Calculated properties

LAK ΔSCF on r²SCAN geometries gives an In atom (neighbours O at 2.11, 2.12, 2.20 and 2.24 Å; H at 1.78 Å; nearest metal Zn at 3.01 Å; 1.78 Å from the defect) at an O vacancy holding one H (charge -1; as H on metal; the missing O was bonded to 2 In and 1 Zn; nearest metals In at 2.0 Å, In at 2.1 Å, Zn at 2.4 Å, Ga at 2.8 Å and Ga at 2.9 Å) in glassy InGaZnO4 (remark: not checked against measurements; a learned potential made the glass; metals trap two of the electrons, and in HSE06 such forms are almost never as stable as charge +1; without the cell's charged background, about 0.2 eV higher per unit of positive charge) an In 3d XPS binding energy shift vs. the mean over In atoms in the defect-free film of 0.20 eV.